Calculated properties

According to r²SCAN+rVV10, the reaction W-O + HCl → W-Cl + H-O of one molecule with one W-O bond in non-crystalline WO3 (at one 1.7 Å bond picked for a low transition state, with the attacked W bonded to 5 O, and the leaving O to 1 W, with the molecule beside it, before it reacts) (remark: a learned potential made the glass; its cells are open ones, with large voids) has a W(attacked)–O(leaving) distance of 1.70 Å, a W–Cl distance (attacked atom to the molecule's Cl) of 3.11 Å, a distance between the attacking molecule's chlorine and the transferring hydrogen of 1.29 Å and a distance d(O–H) between the leaving and transferred atoms of 3.15 Å.